According to scalar-relativistic r2SCAN, a single gas-phase pair of neutral O and Ga atoms (lowest electronic state found, classical scattering by the repulsive part of the potential, Ga striking O at rest, by laboratory energy) (remark: not checked against measurements) has a nuclear stopping power per unit atomic number density at 536 eV of 380 eV Å², a nuclear stopping power per unit atomic number density at 1607 eV of 651 eV Å², a nuclear stopping power per unit atomic number density at 5358 eV of 1030 eV Å² and a nuclear stopping power per unit atomic number density at 16074 eV of 1400 eV Å².
At the HSE06 on r2SCAN geometries level, an O atom (bonded to 1 Ga and 3 Zn; to 1 Ga and 2 Zn without the defect; 2.58 Å from the defect) at an O vacancy holding two H (charge 0; as two H on metals; the missing O was bonded to 2 In and 2 Zn; nearest metals In at 1.9 Å, In at 2.2 Å, Zn at 2.3 Å, Zn at 2.3 Å and Ga at 3.4 Å) in low-density amorphous InGaZnO$_{4}$ (5.24 g/cm³) (remark: such values missed their lab check; a learned potential made the glass) shows a ¹⁷O quadrupole coupling C_Q (eQV_zz/h) of 3.85 MHz.